Computed values

[r2SCAN+rVV10] C10H7ClN4O7 (space group P-1): Vzz at the Cl nucleus = 38.9 ×10²¹ V/m², ηQ(Cl) = 0.20, absolute value of the nuclear quadrupole coupling constant of chlorine = 76.9 MHz, highest Cl NQR frequency = 38.7 MHz
[DFT (r2SCAN)] Zr2Nb (space group C2/m): imaginary part of the interband dielectric function at 3 eV = 18, imaginary part of the interband dielectric function at 5 eV = 9.6